* the gas-phase ligand exchange MoH2(EtCp)2 + AlCl3 → MoH(EtCp)2Cl + AlHCl2: ωB97X-D3(BJ) R_Mo–H (reacting bond in reactant 1) 1.67 Å, MBO of the reacting Mo–H bond in reactant 1 0.84, Hirshfeld stockholder charge of the first reactant's molybdenum atom 0.35 e, separation between the Al and Cl atoms of the second reactant's reacting bond 2.07 Å, Mayer bond order (MBO) of the reactive Al–Cl bond in the second reactant 1.27, q(Al) (Hirshfeld, second reactant) 0.54 e